Computed values

When intermetallic Sc5Ru4Ir (P4/mmm) is calculated with r2SCAN, the enthalpy of formation is -0.69 eV per atom. When La3Te2S (P-3m1) is calculated with r2SCAN+rVV10, the single-crystal elastic constant C11 is 107 GPa, the single-crystal elastic constant C12 is 36.0 GPa, the single-crystal elastic constant C13 is 58.3 GPa, the single-crystal elastic constant C33 is 88.3 GPa, the single-crystal elastic constant C44 is 55.5 GPa and the single-crystal elastic constant C14 is 28.0 GPa. We ran r2SCAN+rVV10 on PuCBr (C2/m) and found that its magnetization M is 0.00 μB per atom. When LaPt3Si (lanthanum platinum silicide) (P4mm) is calculated with r2SCAN, the width of the hyperbolic region is 0.00 eV and the interband ε2 averaged over 800–2500 nm is 34. We ran r2SCAN+rVV10 on PbTe2 (lead telluride) (Pnnm) and found that its electron effective mass is 0.52 m_e. We ran r2SCAN+rVV10 on NiHfTe2 (Cmce) and found that its enthalpy of formation is -0.73 eV per atom. We ran HSE06 on C8H20AlNO (P-1) and found that its calculated minimum direct band gap is 6.17 eV and its calculated SOC-corrected band gap is 6.07 eV. We ran r2SCAN+U on Sr2DyMoO6 (strontium dysprosium molybdenum oxide) (P21/c) and found that its shear elastic modulus is 69.4 GPa, its E is 180 GPa, its Poisson's ratio is 0.30, its theoretical density is 6.32 g/cm^3, its bulk modulus B is 146 GPa and its universal elastic anisotropy index is 0.22.